Calculated properties

When the gas-phase reaction InMe2(OtBu) → InMe(OtBu) + Me is calculated with a collision-limit estimate on PBE0-D3(BJ) (remark: not checked against measurements), the log10 of an upper bound on the high-pressure rate constant in s⁻¹ (400 °C) is -0.8. We ran rev-vdW-DF2 on the dissociation step Mo(NH2)(PF3)5(ad) → Mo(NH2)(PF3)4(ad) + PF3(ad) on β-Mo2N(001) with mixed Mo/N termination (remark: this method puts whole depositions too far uphill) and found that its reaction energy (each species adsorbed separately) is -2.59 eV. We ran r2SCAN+rVV10 on vanadium (V, which isn't a vacancy) on Ge's site in Ge4SeS3 (P-1) (an ordered alloy, on the 2i site with 3 S neighbours at a mean 2.44 Å) and found that its unpaired electrons (charge +1) is 2, its unpaired electrons (charge 0) is 3, its local moment on the V atom (charge +1, in its PAW sphere) is 2.01 μB and its local moment on the V atom (charge 0, in its PAW sphere) is 2.49 μB. We ran PBEsol on HSE06 geometries on the (Ag_Zn–V_Zn) defect complex in zincite (ZnO) (charge 0, spin 1/2, about Cs symmetry, nucleus: Zn with 4 O at 1.96 to 1.98 Å, 4.39 Å from the atom with the most spin, mean of 2 alike) (remark: not a gapped ground state in this method; the sign means little, as η is near 1) and found that its quadrupole coupling eQVzz/h of ⁶⁷Zn is -2.27 MHz. When Nb in place of one Ir atom 3.8 Å below the Ir(100) surface is calculated with rev-vdW-DF2 (remark: this method missed its lab check on pure metals; the real surface reconstructs, unlike this one), the substitution energy (Nb taken from solid Nb, Ir returned to solid Ir) is -1.76 eV. When H loss from cyclo[C(CHCH2)CHCHCHCH]* to the surface, giving cyclo[C(CHCH)CHCHCHCH]* + H*, on Al/Ru-terminated RuAl(110) is calculated with optB88-vdW//rev-vdW-DF2 (remark: the same calculation in rev-vdW-DF2 missed its lab check), the activation barrier from the adsorbed reactant is 0.28 eV. We ran HSE06-D3(BJ)//r2SCAN+rVV10 on the etch step Br2(g) → Br (on a further Si) + Br (on a further Si), with the surface's Si-Si parted (the first reaction of Br2 near the Si-Si back bond of (*Si)SiF3; once the site has reacted with 2 F2) on Si(100)-(2×1), with one F on each dimer atom (1.18 nm² cell) (remark: its k-points omit Γ, so the gap may be too wide) and found that its calculated gap of the thin slab with its surface states (before the step) is 2.08 eV, its highest occupied level of the slab (before the step, relative to vacuum) is -7.27 eV, its lowest unoccupied level of the slab (before the step, relative to vacuum) is -5.18 eV, its calculated gap of the thin slab with its surface states (at the transition state) is 1.80 eV and its calculated gap of the thin slab with its surface states (with the products adsorbed) is 2.13 eV. We ran r2SCAN+rVV10 on the band of the Mo-O stretch of O bonded to Mo and Ru (one mode per cell) at the reacting site after the step MoO2Cl* → MoO2* + Cl* (earlier: MoO2Cl2 dissociates at its bond to Cl) on clean (0001) surface of ruthenium (1.0 nm² cell) (remark: not checked against measurements; the product may have lower forms) and found that its infrared intensity (per cell, field normal to the surface) is 0.2 km/mol.